Computed values

rev-vdW-DF2//r²SCAN+rVV10 run on clean Si(001)-2×1, with its top layer of P, neutral N atom on Si's site, 2.36 nm² cell (remark: r2SCAN+rVV10 missed its lab check; includes a rearrangement of the surface; the dopant has lost some of that site's bonds) finished: segregation energy from layer 9 to layer 2, negative if favorable = -0.04 eV, segregation energy from layer 9 to layer 3 (between dimer rows), negative if favorable = 0.31 eV
HSE06-D3(BJ)//r²SCAN+rVV10 run on clean arsenic-terminated silicon (001) surface, 2×1, neutral Sb atom on Si's site, surface cell area 2.36 nm² (remark: r2SCAN+rVV10 missed its lab check; its electronic state is in doubt) finished: segregation energy from layer 9 to layer 2, negative if favorable = -0.28 eV, segregation energy from layer 9 to layer 3 (between dimer rows), negative if favorable = -0.10 eV, E_seg(9→4), inter-row site, negative = favourable = -0.07 eV, segregation energy from layer 9 to layer 4 (beneath a dimer row), negative if favorable = 0.16 eV, E_seg(9→6), negative = favourable = 0.00 eV
RPBE//r²SCAN+rVV10 run on bare Si(001)(2×1) in a four-dimer periodic model, neutral Te atom on Si's site, surface cell area 1.18 nm² (remark: r2SCAN+rVV10 missed its lab check) finished: segregation energy from layer 9 to layer 2, negative if favorable = -1.30 eV, segregation energy from layer 9 to layer 3 (between dimer rows), negative if favorable = -0.68 eV, E_seg(9→4), inter-row site, negative = favourable = -0.58 eV, E_seg(9→6), negative = favourable = -0.27 eV
HSE06-D3(BJ)//r²SCAN+rVV10 run on clean Si(001)-(2×1) under −1.5% biaxial strain, neutral Sb atom on Si's site, surface cell area 2.29 nm² (remark: r2SCAN+rVV10 missed its lab check; its electronic state is in doubt; may include the trapping of the dopant's carrier; the reference's carrier lies at the surface, so it depends on that one's depth) finished: segregation energy from layer 9 to layer 2, negative if favorable = -0.56 eV